Simulation summary

r2SCAN+U, with Eu²⁺ and U = 5 eV predicts that Eu2MgH6 (P-3m1) has a position of the lowest empty 4f level by r2SCAN+U of 9.3 eV and a position of the highest filled 4f level by r2SCAN+U of -1.0 eV.

r2SCAN gives ordered Hf0.75Ti1.25Al (P-3m1) a calculated band gap of 0.00 eV.

r2SCAN predicts that MnNi2Se2 (Immm) has a density of 6.00 g/cm³, an energy above competing phases of 326 meV/atom, a cohesive energy of 3.71 eV/atom and a states at Fermi level of 0.63 per eV per atom.

HSE06 predicts that Cr2CoSe4 (C2/m) has a calculated least direct gap of 1.40 eV.